First-principles data

When w-boron nitride(10-10) surface (11.0 Å thick) is calculated with GGA-PBEsol, the IP is 6.48 eV.